Simulation summary

zinc-blende InP, pair made of phosphorus on the indium site and phosphorus on the indium site, charge -1, spin 1/2, about C1 symmetry, nucleus: In with 4 P at 2.56 to 2.57 Å, 4.45 Å from the atom with the most spin; PBEsol on HSE06 geometries (remark: this charge is never the stable one; the isotropic part lacks core polarization); isotropic ¹¹⁵In hyperfine coupling a: 109 MHz; axial ¹¹⁵In hyperfine coupling b (A∥ = a + 2b): 7.50 MHz
orthorhombic (Pca2_1) Hf0.5Zr0.5O2(001) ferroelectric capacitor with W(110) electrodes at zero bias, 8 cation planes thick, ordered alloy, bcc W strained to fit the film, abrupt single-domain model, polarization counted from cubic fluorite, with Ta in place of the metal of the electrode's first plane at its top interface, polarized away from the top interface, at the interface that the polarization points toward; r2SCAN+rVV10 (remark: not checked against measurements); distance from the film's outermost cations to the electrode's first plane: 2.55 Å; buckling of the electrode's first plane: 0.33 Å; Bader charge of the nearer half of the electrode: -0.17 e/nm²; mean Bader charge of the film's outermost O: -1.26 e; greatest height of the film's O beyond its outermost cations: 0.89 Å
α-quartz SiO2(0001) with 9.7 geminal silanols per nm² plus 2.8 HCl per nm², one impact of a neutral 25 eV Ar atom, incident along the normal, aimed at a point 0.1 Å from the highest Si atom, on a line that passes 1.83 Å from H 1.2 Å above the top and 1.46 Å from H 0.7 Å above the top, slab at 0 K, depths below the host's highest atom, negative above it; r2SCAN molecular dynamics (remark: the total energy wasn't well conserved; one trajectory, not a mean); kinetic energy of the slab (at 291.1 fs): 6.60 eV; kinetic energy of the slab (at 413.3 fs): 4.72 eV
In-Ga-Zn oxide (amorphous, 2:1:1 metal atomic ratio), Ga atom (bonded to 4 O; 3.68 Å from the defect) at interstitial H (charge -1; as H on metal; nearest metals In at 1.8 Å, In at 1.9 Å, Zn at 2.7 Å, Zn at 3.0 Å and In at 3.2 Å); LAK on r2SCAN geometries (remark: such values missed their lab check; a learned potential made the glass; usually not the lowest form at this charge; the sign means little, as η is near 1); quadrupole coupling C_Q of ⁷¹Ga: -13.1 MHz
gaseous TiCpCl3, name: trichloro(cyclopentadienyl)titanium; binary-encounter-Bethe (BEB) theory on G0W0 levels//ωB97X-D3(BJ) (remark: not checked against measurements); electron-impact ionization rate coefficient (Maxwellian electrons, kT = 2 eV): 6e-16 m³/s; electron-impact ionization rate coefficient (Maxwellian electrons, kT = 3 eV): 5.2e-15 m³/s; electron-impact ionization rate coefficient (Maxwellian electrons, kT = 5 eV): 3.5e-14 m³/s; electron-impact ionization rate coefficient (Maxwellian electrons, kT = 10 eV): 1.8e-13 m³/s
monoclinic ZrO2, pair made of a germanium dopant on a zirconium site and a silicon dopant on a zirconium site, charge +1, C1 symmetry, local vibrational mode: the 3rd highest of 3; r²SCAN (remark: its lab check passed, but had no case like this; may lie within the host's longitudinal optical band); isotope shift of the harmonic wavenumber (³⁰Si in place of ²⁸Si at the defect's Si): -9.9 cm-1
pristine monoclinic HfO2(-111), F atom (in C2F3O2; bonded to C; one of 3 alike) of reacted CF3COOH (split into C2F3O2 (on Hf) and H (on O)), coverage 0.76 per nm²; r2SCAN+rVV10 (remark: other products may be lower); bond length F-C: 1.33 Å; height above the adsorbate-free surface's top heavy atom: 2.7 Å
CH3/IrSi(011) (b < a < c setting, Si-terminated) with 5.1 F/nm² preadsorbed, 1.57 nm² cell; optB88-vdW//rev-vdW-DF2 (remark: the same calculation in rev-vdW-DF2 missed its lab check on clean surfaces); adsorption energy (negative if bound): -2.01 eV; change in adsorption energy from the clean surface (positive if weaker): 0.65 eV
decomposition of surface-bound HCOOH to surface-bound COOH and hydrogen adatom on Pt(111); RPBE//rev-vdW-DF2; activation barrier from the adsorbed reactant: 0.69 eV; energy of the transition state relative to the gas-phase reactant: 0.73 eV
MgO (space group Fm-3m), palladium dopant on a magnesium site, net spin 1 μB at charge +1 and 2 μB at charge 0; r²SCAN; mass-weighted displacement ΔQ between the charge states (+1/0): 1.35 amu^½ Å; largest displacement of an atom between the charge states (+1/0): 0.14 Å
In-Ga-Zn oxide (amorphous, 5:1:3 metal atomic ratio), H atom (neighbours Zn at 1.66 Å (which has 3 O), Zn at 1.73 Å (3 O); nearest O at 2.51 and 2.57 Å; H at 2.29 Å) at an O vacancy holding two H (charge 0; as two H on metals; the missing O was bonded to 2 In and 2 Zn; nearest metals In at 2.1 Å, Zn at 2.3 Å, In at 2.4 Å, Zn at 2.6 Å and Zn at 3.7 Å); LAK on r2SCAN geometries (remark: such values missed their lab check, which had only other elements; a learned potential made the glass; the sign means little, as η is near 1); quadrupole coupling C_Q of ²H: 0.044 MHz; field-gradient asymmetry η: 0.96
reaction HCOOH* → HCO* + OH* on Rh(111) precovered with 1.3 hfac per nm², 1.57 nm² cell, hfac: hexafluoroacetylacetonate; rev-vdW-DF2 (remark: this method missed its lab check on clean surfaces' barriers; the barrier may be too high, as the path starts above the reactants' lowest state; the clean surface's value is doubtful; the clean surface's cell may differ in width); energy of the transition state less that on the clean surface, both relative to the gas: -0.09 eV